Computed values

Compound, Symmetry, System, observed, Theory, Remark, Formation enthalpy [eV atom⁻¹]
Mg3Co4Ga, No. 123, -, -, DFT-r2SCAN, doubtful: it relaxed to a cell whose proportions differ from the given one's by over 8%, 0.11
CuInSe2, No. 46, C2 order, CuInSe2 (I-42d): formation enthalpy -200 kJ/mol, DFT-PBEsol, -, -0.38
La6LuGaO, No. 216, -, -, DFT-r2SCAN, -, -0.73
MgPb3SnTe5, R3m, -, -, DFT-r2SCAN, -, -0.54